Computed values

## amorphous indium gallium zinc oxide with an atomic ratio of In:Ga:Zn = 2:1:1, Zn atom (neighbours O at 1.94, 2.01 and 2.03 Å; H at 1.67 Å; nearest metal In at 2.95 Å; 1.67 Å from the defect) at interstitial H (charge -1; as H on metal; nearest metals Zn at 1.7 Å, In at 2.0 Å, Ga at 2.7 Å, In at 3.2 Å and In at 3.3 Å)
HSE06 ΔSCF on r2SCAN geometries results
remark: not checked against measurements; a learned potential made the glass; usually not the lowest form at this charge; without the cell's charged background, about 0.2 eV higher per unit of positive charge
Zn 2p core-level shift (CLS) from the mean Zn binding energy in the pristine film: -0.15 eV

## a-InGaZnO4 (cooling rate 3 K/ps), Zn atom (neighbours O at 1.88, 1.91, 2.08 and 2.39 Å; nearest metal Zn at 3.08 Å; 2.67 Å from the defect) at interstitial H (charge +1; as a hydroxyl; nearest metals Zn at 2.6 Å, Ga at 2.6 Å, Zn at 2.7 Å, In at 2.8 Å and In at 3.2 Å)
HSE06 ΔSCF on r2SCAN geometries results
remark: not checked against measurements; a learned potential made the glass; includes a lasting rearrangement of the glass; without the cell's charged background, about 0.2 eV higher per unit of positive charge
Zn 2p core-level shift (CLS) from the mean Zn binding energy in the pristine film: 0.73 eV

## amorphous indium gallium zinc oxide with an atomic ratio of In:Ga:Zn = 5:1:3, Zn atom (neighbours O at 1.89, 1.90 and 1.90 Å; nearest metal Zn at 3.06 Å; 2.28 Å from the defect) at an O vacancy (charge +2; the missing O was bonded to 2 In and 2 Zn; nearest metals Zn at 2.3 Å, In at 2.6 Å, Zn at 2.8 Å, In at 2.8 Å and Ga at 3.1 Å)
HSE06 ΔSCF on r2SCAN geometries results
remark: not checked against measurements; a learned potential made the glass; includes a lasting rearrangement of the glass; without the cell's charged background, about 0.2 eV higher per unit of positive charge
Zn 2p core-level shift (CLS) from the mean Zn binding energy in the pristine film: 1.30 eV

## amorphous indium gallium zinc oxide with an atomic ratio of In:Ga:Zn = 3:1:2, Zn atom (neighbours O at 1.94, 2.04, 2.16 and 2.21 Å; H at 1.66 Å; nearest metal Zn at 2.90 Å; 1.66 Å from the defect) at interstitial H (charge -1; as H on metal; nearest metals Zn at 1.7 Å, In at 2.0 Å, Ga at 2.9 Å, Zn at 2.9 Å and Zn at 3.2 Å)
LAK ΔSCF on r2SCAN geometries results
remark: not checked against measurements; a learned potential made the glass; usually not the lowest form at this charge; without the cell's charged background, about 0.2 eV higher per unit of positive charge
Zn 2p core-level shift (CLS) from the mean Zn binding energy in the pristine film: 0.27 eV

## amorphous indium gallium zinc oxide with an atomic ratio of In:Ga:Zn = 2:1:2, Zn atom (with a share of the trapped electrons; neighbours O at 1.95, 2.00 and 2.09 Å; nearest metal Zn at 2.50 Å; 1.59 Å from the defect) at an O vacancy (charge 0; the missing O was bonded to 1 In, 1 Ga and 2 Zn; nearest metals Zn at 1.6 Å, Ga at 1.8 Å, Zn at 1.8 Å, In at 2.9 Å and Zn at 3.4 Å)
LAK ΔSCF on r2SCAN geometries results
remark: not checked against measurements; a learned potential made the glass
Zn 2p core-level shift (CLS) from the mean Zn binding energy in the pristine film: -0.26 eV

## gallium zinc oxide (amorphous, 1 Ga per 5 Zn), Zn atom (neighbours O at 1.96, 1.99 and 2.02 Å; H at 1.70 Å; nearest metal Zn at 2.80 Å; 1.7 Å from the defect) at interstitial H (charge -1; as H on metal; nearest metals Zn at 1.7 Å, Zn at 1.8 Å, Zn at 2.6 Å, Zn at 3.3 Å and Zn at 3.3 Å)
HSE06 ΔSCF on r2SCAN geometries results
remark: not checked against measurements; a learned potential made the glass; usually not the lowest form at this charge; without the cell's charged background, about 0.2 eV higher per unit of positive charge
Zn 2p core-level shift (CLS) from the mean Zn binding energy in the pristine film: 0.07 eV

## amorphous indium gallium zinc oxide with an atomic ratio of In:Ga:Zn = 4:2:3, Zn atom (neighbours O at 1.84, 1.91, 2.02 and 2.18 Å; nearest metal In at 2.98 Å; 3.22 Å from the defect) at interstitial H (charge +1; as a hydroxyl; nearest metals In at 2.7 Å, Ga at 2.7 Å, In at 2.8 Å, In at 2.8 Å and Ga at 3.2 Å)
r2SCAN ΔSCF results
remark: not checked against measurements; a learned potential made the glass; without the cell's charged background, about 0.2 eV higher per unit of positive charge
Zn 2p core-level shift (CLS) from the mean Zn binding energy in the pristine film: 0.43 eV

## amorphous indium gallium zinc oxide with an atomic ratio of In:Ga:Zn = 1:3:6, Zn atom (with a share of the trapped electrons; neighbours O at 1.90, 2.06 and 2.10 Å; nearest metal In at 2.58 Å; 5.87 Å from the defect) at an O vacancy holding one H (charge -1; as H on metal; the missing O was bonded to 1 In, 1 Ga and 1 Zn; nearest metals Ga at 2.1 Å, Zn at 2.3 Å, Zn at 3.1 Å, In at 3.4 Å and Zn at 3.5 Å)
HSE06 ΔSCF on r2SCAN geometries results
remark: not checked against measurements; a learned potential made the glass; it may ionize in a larger cell; metals trap two of the electrons, and in HSE06 such forms are almost never as stable as charge +1; without the cell's charged background, about 0.2 eV higher per unit of positive charge
Zn 2p core-level shift (CLS) from the mean Zn binding energy in the pristine film: -0.23 eV

## amorphous indium gallium zinc oxide with an atomic ratio of In:Ga:Zn = 1:3:2, Zn atom (neighbours O at 2.02, 2.07, 2.08, 2.13, 2.19 and 2.33 Å; nearest metal Ga at 2.87 Å), defect-free, melt-quenched sample 2
LAK ΔSCF on r2SCAN geometries results
remark: not checked against measurements; a learned potential made the glass
Zn 2p core-level shift (CLS) from the mean Zn binding energy in the pristine film: -0.43 eV

## zinc oxide, vacancy-hydrogen pair (V_O–H_i), charge +1, atom: Zn with 3 O at 1.91 Å, 2.3 Å from the defect
HSE06 ΔSCF on r2SCAN geometries results
remark: such values missed their lab check, which had only other elements; the H fills the vacancy
ΔBE(Zn 2p) vs. defect-free bulk: 1.23 eV

## gallium zinc oxide (amorphous, 1 Ga per 1 Zn), Zn atom (neighbours O at 1.88, 1.94, 1.99 and 2.17 Å; nearest metal Zn at 2.91 Å; 2.65 Å from the defect) at an O vacancy (charge +2; the missing O was bonded to 2 Ga and 1 Zn; nearest metals Zn at 2.7 Å, Ga at 2.7 Å, Ga at 3.1 Å, Zn at 3.7 Å and Ga at 3.8 Å)
r2SCAN ΔSCF results
remark: not checked against measurements; a learned potential made the glass; without the cell's charged background, about 0.2 eV higher per unit of positive charge
Zn 2p core-level shift (CLS) from the mean Zn binding energy in the pristine film: 0.21 eV

## amorphous indium gallium zinc oxide with an atomic ratio of In:Ga:Zn = 2:2:1, nearest metal to an H on metal at interstitial H (charge -1)
HSE06 ΔSCF on r2SCAN geometries results
remark: not checked against measurements; a learned potential made the glass; without the cell's charged background, about 0.2 eV higher per unit of positive charge; some sites include a lasting rearrangement of the glass; most sites probably have a lower form
minimum Zn 2p core-level binding-energy shift over 7 Zn sites (relative to the Zn mean in the defect-free film): -0.43 eV
Zn 2p core-level shift (CLS) from the mean Zn 2p BE of the defect-free film, maximum across the 7 sites that are Zn: 0.73 eV